Al/H co-substituted polar orthorhombic Hf0.5Zr0.5O2, Al at 6.25% of the cation sublattice and H at 3.12% of the anion sublattice, σ = 0, Hf15Zr15Al2O62H2 SQS (one configuration), homogeneous P reversal through Pbcm, O anions traversing the metal planes; r2SCAN+rVV10; volume per cation site (at the transition state) 32.24 Å³; calculated band gap (at the transition state) 4.40 eV
non-polar orthorhombic (Pbcn) HfO2 with S on 1.56% of the anion sites, Hf32O63S supercell, zero stress; r2SCAN+rVV10; volume per cation site 36.72 Å³
polar orthorhombic HfO2 (space group Pca2_1) with compensating V_O on 3.12% of O sites and La on 12.5% of cation sites, the dopants filling adjacent cation planes normal to the b axis in turn, mechanically free Hf28La4O62 cell, single-domain switching by way of Pbcm, oxygen traversing the cation layers; r2SCAN+rVV10 (remark: includes an atom's hop to another site); volume per cation site (at the transition state) 34.10 Å³; calculated band gap (at the transition state) 3.83 eV
Pca2₁ Hf0.5Zr0.5O2 with 6.25% Ce on the cation sites, (001)-oriented film at +3% epitaxial strain, biaxial, one Hf15Zr15Ce2O64 special quasirandom structure, uniform switching in which polar layers become spacers and vice versa; r2SCAN+rVV10; volume per cation site (at the transition state) 35.72 Å³; calculated band gap (at the transition state) 2.26 eV
zinc blende AlN with Sr on 16.7% of the cation sites and Ge on 16.7% of the cation sites, stress-free, one quasi-random Al32Sr8Ge8N48 cell; r2SCAN+rVV10; volume per cation site 23.74 Å³
wz-AlN:Zn,Ti with 16.7% Zn and 16.7% Ti as percentages of all cation sites, (0001) film biaxially strained by -3%, one Al32Zn8Ti8N48 SQS, P reversal in 48 f.u., lowest path found, path unconstrained; r2SCAN+rVV10; volume per cation site (at the transition state) 21.38 Å³; c/a ratio (at the transition state) 1.709; calculated band gap (at the transition state) 1.43 eV
t-phase (P42/nmc) ZrO2 with Mg dopants on 3.12% of cation sites and both compensating (1.56%) and uncompensated (3.12%) vacancies on the O sublattice, zero external stress, random alloy modelled by one Zr31MgO61 SQS; r2SCAN+rVV10; volume per cation site 33.31 Å³
HfO2:(Sr,Ta) in the polar Pca2₁ phase, on 6.25% and 12.5% of cation sites respectively, zero external stress, random alloy modelled by one Hf26Ta4Sr2O64 SQS; r2SCAN+rVV10; volume per cation site 33.58 Å³; mean polar displacement of the anions from their fluorite sites 0.261 Å